Computed values

SG4 run on Cs2MgFeH6 (space group P-3m1) finished: compression modulus = 21 GPa
SOGGA run on Ga5AlN6 (space group Pm, monoclinic), neutral N vacancy (site 6 of 6), 24-site supercell, all Δμ = 0 relative to the elemental phases finished: defect formation energy = 3.5 eV
HSE03 run on CrIr (space group Cmmm, orthorhombic) finished: calculated bandgap energy = 0.0 eV
HSE06 hybrid DFT run on Zr3Ta2AlC2 (space group P3m1), neutral Ta vacancy (site 1 of 2), 32-atom cell finished: DOS near EF (about ±0.4 eV) = 0.429 states/eV per atom
GGA-PBEsol run on VSiSb(100) surface (space group P4/nmm, tetragonal), 8.8 Å thick finished: vacuum work function = 4.5 eV
r2SCAN+D3(BJ)-ATM run on YScCu(110) surface (space group I4mm, tetragonal), 9.4 Å thick finished: vacuum work function = 3.0 eV
HSE06 hybrid DFT run on Ti2PBi (space group P6_3/mmc, hexagonal), neutral P on the Bi site, 32-site supercell, all Δμ = 0 relative to the elemental phases (remark: doubtful: it includes the strain energy of another functional's geometry) finished: defect formation energy = -0.8 eV
DFT-LDA run on aluminum oxide(10-10) surface (space group P6_3/mmc, hexagonal), 10.5 Å thick finished: calculated bandgap energy = 2.7 eV [experimental value: bulk Al2O3 (sapphire, R-3c): band gap = 9.0 eV]
HSE06 hybrid DFT run on ThTlTe2Br(010) surface (space group P2_1/m, monoclinic), 6.7 Å thick finished: electron affinity (EA) = 3.8 eV
GGA-PBEsol run on Mn4ZnGa19 (space group Cm, monoclinic) finished: lattice parameter a = 8.872 Å, cell length b = 8.902 Å, lattice parameter c = 9.610 Å
r2SCAN meta-GGA run on HfCuZn (space group P31m, trigonal), Mg-on-Zn substitution, 1/9 substitution finished: DOS near EF (about ±0.4 eV) = 0.569 states/eV per atom
r2SCAN meta-GGA run on Sr2AuZn4Al3 (space group P-4m2, tetragonal), neutral Al vacancy (4-fold site), 40-site supercell finished: mean outward NN displacement Δr around the defect = -0.047 Å, maximum displacement of a host atom from its unrelaxed position = 0.114 Å